Simulation summary

Q: What does DFT-LDA give for Fe2ZnSe4 (Fd-3m, No. 227) (no spin)?
A: The V/N is 17.6 A^3/atom.